Simulation summary

V2SiO5 in Fddd; HSE06; mean altermagnetic splitting in HSE06 0.053 eV
NH4CrCl3 in P2_1/c; a test of r²SCAN+rVV10's magnetic order (no splitting calculated); mean altermagnetic splitting in HSE06 0.000 eV
ZnFeVO4 in Imma; a test of r²SCAN+U's magnetic order (no splitting calculated) (remark: not an altermagnet); mean altermagnetic splitting in HSE06 0.000 eV
Cu3InO6 in Cmmm; a test of r²SCAN+U's magnetic order (no splitting calculated) (remark: not an altermagnet, but too close in energy to one to be ranked); mean altermagnetic splitting in HSE06 0.000 eV
VSbO4 in I41md; a test of r²SCAN+U's magnetic order (no splitting calculated) (remark: not an altermagnet); mean altermagnetic splitting in HSE06 0.000 eV
V3O4 in I41md; HSE06; mean altermagnetic splitting in HSE06 0.086 eV
KCuVF7 in C2/c; HSE06; mean altermagnetic splitting in HSE06 0.074 eV
GaV2O5 in P-1; a test of r²SCAN+U's magnetic order (no splitting calculated) (remark: not an altermagnet); mean altermagnetic splitting in HSE06 0.000 eV
BiRuO4 in C2/c; HSE06; mean altermagnetic splitting in HSE06 0.143 eV
BiNiO2F in Cm; HSE06; mean altermagnetic splitting in HSE06 0.071 eV
FeTiO3F in P2_1; a test of r²SCAN+U's magnetic order (no splitting calculated) (remark: not an altermagnet); mean altermagnetic splitting in HSE06 0.000 eV
silver difluoride in Pna2_1; HSE06; mean altermagnetic splitting in HSE06 0.020 eV
Ni2Si3O6(CO3)2 in C2/m; HSE06; mean altermagnetic splitting in HSE06 0.070 eV
AlReO4 in I4_1md; a test of r²SCAN's magnetic order (no splitting calculated) (remark: not an altermagnet); mean altermagnetic splitting in HSE06 0.000 eV
Mn4HTe2Br3 in P3m1; a test of r²SCAN+rVV10's magnetic order (no splitting calculated) (remark: not an altermagnet); mean altermagnetic splitting in HSE06 0.000 eV
orthorhombic dysprosium chromite; a study of an altermagnet's splitting in HSE06 (with r²SCAN+U's k-mesh correction) (remark: from a coarse k-mesh); mean altermagnetic splitting in HSE06 0.020 eV
MgMo3O6 in C2; a test of r²SCAN+U's magnetic order (no splitting calculated) (remark: not an altermagnet); mean altermagnetic splitting in HSE06 0.000 eV
NH4Cu2F5·NH3 in Cc; HSE06; mean altermagnetic splitting in HSE06 0.052 eV
titanium borate in C2/c; a test of r²SCAN+U's magnetic order (no splitting calculated) (remark: not an altermagnet); mean altermagnetic splitting in HSE06 0.000 eV
CrTcO4 in I4_1md; a test of r²SCAN's magnetic order (no splitting calculated) (remark: not an altermagnet); mean altermagnetic splitting in HSE06 0.000 eV
NaMnMoO4F in C2/c; HSE06; mean altermagnetic splitting in HSE06 0.078 eV
MoSbO4 in I4_1md; HSE06; mean altermagnetic splitting in HSE06 0.073 eV
LiMnMoO4F in Cc; HSE06; mean altermagnetic splitting in HSE06 0.114 eV
Cu2SiO4 in I-42m; a test of r²SCAN's magnetic order (no splitting calculated); mean altermagnetic splitting in HSE06 0.000 eV